DFT results

Compound & Symmetry & System & Functional & Remark & Result \\
\hline
ilmenite TiSnO$_3$ & - & O vacancy & r2SCAN+rVV10 with HSE06 band edges & further charges may be stable & (1+/2+) double donor level above the valence band 0.54 eV; (1+/2+) double donor level below the conduction band 1.35 eV; (0/1+) donor level above the valence band 0.95 eV; (0/1+) donor level below the conduction band 0.94 eV \\
B4C & Cm & S on C's site, site 2a at 0.2 0 0.99 & DD-RSH-CAM & - & (0/2+) transition level above the valence band 1.96 eV; (0/2+) transition level below the conduction band 2.06 eV; (1-/0) acceptor level above the valence band 3.19 eV; (1-/0) acceptor level below the conduction band 0.84 eV; (2-/1-) double acceptor level above the valence band 3.39 eV; (2-/1-) double acceptor level below the conduction band 0.63 eV \\
Na$_3$NdSc$_2$Te$_6$ & C2/m, No. 12 & Zr-on-Sc substitution & HSE06 & 4f levels left out & (0/1+) donor level above the valence band 1.03 eV; (0/1+) donor level below the conduction band 0.49 eV \\
Hf$_2$ON$_2$ & I4/mmm, No. 139 & (1 1 2) surface plane, Hf termination above ON$_2$ & r2SCAN & - & surface energy γ 1.85 J/m^2 \\
Ba$_4$GeAsP$_3$ & P$\bar{4}$3n, No. 218 & disordered solid solution & r2SCAN+rVV10 & - & enthalpy of formation -1.17 eV per atom \\
Lu$_2$O$_2$(O$_2$) & C2/m, No. 12 & F-on-O substitution, 4i site at (0.15, 0, 0.85), in equilibrium with the host's decomposition products & r2SCAN with HSE06 band edges & - & E$_{form}$ at the VBM (q = +1) -0.49 eV; E$_{form}$ at the VBM (q = 0) 1.90 eV; E$_{form}$ at the VBM (q = -1) 3.21 eV \\
Mg2HgCdSe4 & I-42m & (101) surface, ending in half a plane of Se over Mg, Se and Cd, from the bulk band edges & r2SCAN+rVV10 & - & ionisation energy 6.22 eV \\
Ag2Ga2Te3Se & C2 & (11-1) surface, ending in Se over AgGa, from the bulk band edges & r2SCAN+rVV10 & - & electron affinity (EA) 4.49 eV \\
beta-tantalum oxynitride & - & N self-interstitial & HSE06 & further charges may be stable & (1+/3+) transition level above the valence band 0.74 eV; (1+/3+) transition level below the conduction band 2.41 eV; (1-/1+) transition level above the valence band 1.84 eV; (1-/1+) transition level below the conduction band 1.31 eV; (3-/1-) transition level above the valence band 3.08 eV; (3-/1-) transition level below the conduction band 0.07 eV \\
Bi$_2$MgO$_4$ & C2/m, No. 12 & F-on-O substitution, Wyckoff position 4i (0.38, 0, 0.55), at the chemical potential limit that most favours the defect & r2SCAN with HSE06 band edges & - & E$_{form}$ at the VBM (q = +1) -1.83 eV; E$_{form}$ at the VBM (q = 0) 1.19 eV; E$_{form}$ at the VBM (q = -1) 4.29 eV \\
monoclinic aluminium niobate & C2/m, No. 12 & Al vacancy & r2SCAN with HSE06 band edges & further charges may be stable & luminescence band width at 300 K for capture of an electron by the defect with charge -2 0.70 eV \\
Sr$_2$Mn$_2$O$_5$ & Pbam, No. 55 & (1 1 0) surface plane, MnO termination above Sr, from the bulk band edges & r2SCAN+U & - & electron affinity (EA) 2.52 eV \\
cubic zinc telluride & - & N-on-Te substitution neighboring a N-on-Te substitution & HSE06 & the host may rearrange around N_Te–N_Te(+2) & total magnetic moment in charge state +2 0 μ_B \\
Li$_2$SnSe$_3$ & Cc, No. 9 & Se self-interstitial, in the growth environment that most promotes this defect & r2SCAN+rVV10 with HSE06 band edges & - & E$_{form}$ at the VBM (q = +2) -0.06 eV; E$_{form}$ at the VBM (q = +1) 0.49 eV; E$_{form}$ at the VBM (q = 0) 1.27 eV; E$_{form}$ at the VBM (q = -1) 3.55 eV; E$_{form}$ at the VBM (q = -2) 5.54 eV \\
magnesium pyrovanadate (Mg$_2$V$_2$O$_7$) & P$\bar{1}$, No. 2 & Mo-on-vanadium substitution, site multiplicity 2, Wyckoff letter i, coordinates 0.46, 0.15, 0.36 & HSE06 & further charges may be stable & (0/1+) donor level above the valence band 2.81 eV; (0/1+) donor level below the conduction band 1.66 eV \\
Zr$_6$O$_{11}$ & Pmm2, No. 25 & (1 0 0) surface plane, Zr$_2$O$_4$ (out of Zr$_3$O$_6$) termination above Zr$_3$O$_5$, from the bulk band edges & HSE06 & - & ionisation energy 3.12 eV \\